Computed values

As measured, CaO (Fm-3m) has an electron affinity of 0.8 eV (approximate). Within HSE06@PBE, the (110) surface of rock-salt CaO (Fm-3m) (3.4 Å film) is found to have an E_vac − E_CBM of 1.34 eV.
the ordered Si2.5Ge1.5C (010) surface (Cm, monoclinic) (3.5 Å thick film) was studied in DFT-PBEsol, where its E_vac − E_CBM equals 4.39 eV.
Within PW91, the antifluorite Li2O (110) surface (14.7 Å thick film) is found to have an E_vac − E_CBM of 1.46 eV.
Within DFT-PBE, the ordered Mg0.5Cd0.5Se (11-20) surface (R3m, rhombohedral) (8.6 Å thick film) is found to have an E_vac − E_CBM of 4.06 eV.
the InI (010) surface (Cmcm, orthorhombic) (12.5 Å thick film) was studied in DFT-PBEsol, where its E_vac − E_CBM equals 3.26 eV.
Within r2SCAN+D3(BJ), the RbBiO2 (001) surface (C2/c, monoclinic) (10.1 Å thick film) is found to have an E_vac − E_CBM of 2.07 eV.
Within DFT-PBE, the InCl (001) surface (Cmcm, orthorhombic) (9.0 Å thick film) is found to have an E_vac − E_CBM of 3.29 eV.
Within DFT-PBE, the MgSiN2 (11-20) surface (R-3m, rhombohedral) (8.5 Å thick film) is found to have an E_vac − E_CBM of 2.32 eV.